Simulation summary

Formula  Space group  System  Functional  Remark  Result
TeSe(011)  #1  terminated by half a plane of Te over Te and Se and, on the other side, terminated by half a plane of Te over Se  r2SCAN+rVV10  -  mean specific surface energy 0.28 J/m^2; mean tensile surface stress averaged over in-plane directions 0.4 N/m
CdSc2Se4  Fd-3m  Co on Sc's site, in the growth that favours it most  r2SCAN+rVV10 with HSE06 band edges  -  formation energy with the Fermi level at midgap 0.98 eV
InAlN2  Pmc21  (100) surface, ending in AlN over InN, from the bulk band edges  DFT-r2SCAN  -  ionization potential 6.13 eV
Ruddlesden-Popper Ca2MnO4(101)  #142  terminated by O over CaO and Mn, from the bulk band edges  DFT-HSE06  -  ionization potential 6.76 eV
farringtonite-type Co3(PO4)2(011)  -  terminated by O (out of PO) over Co, O, P (out of PO) and O  r2SCAN+U  -  outward displacement of the outermost O atoms relative to the slab centre -0.15 Å
BaZnGeSe4(110)  #40  terminated by 2 Se over BaZnGe  r2SCAN+rVV10  -  outward displacement of the outermost Se atoms relative to the slab centre 0.05 Å
CaMg3SiN4  #88  neutral Ca monovacancy (VCa), at the Ca-rich extreme  DFT-r2SCAN  -  E_f 5.78 eV
Cd7ZnTe8(210)  #216  terminated by half a plane of Cd over Te, from the bulk band edges  r2SCAN+rVV10  -  ionization potential 5.59 eV
Sr3Ta6Si4O26  #189  N-for-O substitution (NO), 3g site at (0.71, 0, 0.5), under growth conditions most favorable to the defect  r2SCAN with HSE06 band edges  further charges may be stable  energy of formation for net charge +3 with the electron chemical potential at the VBM -2.56 eV; energy of formation for net charge +2 with the electron chemical potential at the VBM -1.14 eV; energy of formation for net charge +1 with the electron chemical potential at the VBM 0.60 eV; energy of formation for net charge 0 with the electron chemical potential at the VBM 2.73 eV; energy of formation for net charge -1 with the electron chemical potential at the VBM 4.70 eV
Cu2ZnSiSeS3  Cm  (001) surface, ending in half a plane of Cu over 2 S, from the bulk band edges  DFT-HSE06  -  electron affinity (EA) 3.18 eV
Ba3Zr2TiO9(10-10)  #164  terminated by half a plane of O over BaZrO, 2 O and BaZrO, from the bulk band edges  DFT-HSE06  -  ionization potential 7.12 eV
CaB2O4-I(101)  -  terminated by half a plane of O over BO, O, BO, 2 Ca, BO, O, BO and 2 O, from the bulk band edges  DFT-r2SCAN  -  ionization potential 7.31 eV